HfO2 [Pca21], La on Hf's site next to Ta on Hf's site / DFT-r2SCAN (remark: some electrons of La_Hf–Ta_Hf(-5) may be the host's own; La_Hf–Ta_Hf(-5) may not be converged; some electrons of Ta_Hf(-4) may be the host's own) / complex binding energy (> 0 is attractive) for La_{Hf}^- + Ta_{Hf}^4- -> (La_{Hf}–Ta_{Hf})^5- -0.19 eV